1. α-cristobalite SiO2(101) with 4.9 NH2 per nm², etch step (*O)3Si(NH2) + HF(g) + NH3(g) → (*O)2SiF(NH2) + *OH + NH3(g) (HF breaking the Si-O back bond, with NH3 as the proton's relay), 1.63 nm² supercell: RPBE//r2SCAN+rVV10 (remark: not checked against measurements; the surface is metastable, as it has a lower form) energy of co-adsorption of both molecules prior to reaction (exothermic negative) -0.57 eV, E$_{rxn}$ (non-interacting products minus non-interacting reactants) 0.47 eV, ΔE on going from isolated reactants to isolated products at the preferred site among those tested -0.13 eV, reaction energy before product desorption (relative to isolated reactants) 0.67 eV
2. Si(111), with one H on each top Si atom, etch step (*Si)GeH(OH)2 + HF(g) + H2O(g) → *SiH + GeHF(OH)2(g) + H2O(g) (HF breaking the last Ge-Si back bond, with H2O as the proton's relay), 1.15 nm² cell: HSE06-D3(BJ)//r2SCAN+rVV10 with a ωB97M-V cluster correction (remark: not checked against measurements) energy of co-adsorption of both molecules prior to reaction (exothermic negative) -1.01 eV, E$_{rxn}$ (non-interacting products minus non-interacting reactants) -0.20 eV, reaction energy before product desorption (relative to isolated reactants) -0.91 eV, total desorption energy of the two gaseous products 0.71 eV
3. β-Si3N4(0001) with 6.0 NH2 and 6.0 NH per nm², reaction N-AlMe2* + NH3 + NH3 → N-AlMe(NH2)* + CH4 + NH3 (co-reactant's ligand exchange; following N-H* + AlMe3 → N-AlMe2* + CH4; the grafted Al is bonded to one N and two NH2 of the surface), 1.50 nm² cell: RPBE//r2SCAN+rVV10 (remark: not checked against measurements) binding energy of both co-adsorbed molecules before reaction, negative if bound -0.18 eV, best-site reaction energy including product desorption, from separated reactants to separated products (best of the sites found) -1.21 eV